When TaMoS2Se2 (space group P-6m2) is calculated with PBE+D3(BJ), the atomic volume is 19 A^3/atom.

We ran LDA on cubic GaReCo₂ (space group #225) (remark: doubtful) and found that its atomic volume is 12 A^3/atom.

When cubic ReTiPb₂O₆ (space group #225) is calculated with PET-OMat-S (machine-learned potential), the atomic volume is 13 A^3/atom.

When MoSi2-type FeAl2 (space group I4/mmm) is calculated with MACE-MPA-0 (machine-learned potential), the atomic volume is 12 A^3/atom.